Computed values

compound, system, method, remark, on-site force constant of P (softest direction) [eV/Å²], on-site force constant of P (intermediate direction) [eV/Å²], on-site force constant of P (stiffest direction) [eV/Å²]
periclase (MgO), "phosphorus at an interstitial site (P_i), charge state -1", GGA-PBEsol, -, 20.2, 20.2, 38.5
wurtzite BeO, "phosphorus atom occupying a beryllium lattice site (P_Be), charge state +1", HSE, "from a small supercell, whose images affect the defect strongly", 24.1, 29.3, 34.8
alpha-Ga2O3, "phosphorus atom occupying an oxygen lattice site (P_O), q = +5, off-site relaxation to a geometry resembling P_i + neighboring vacancy", GGA-PBEsol, -, 5.0, 33.4, 45.7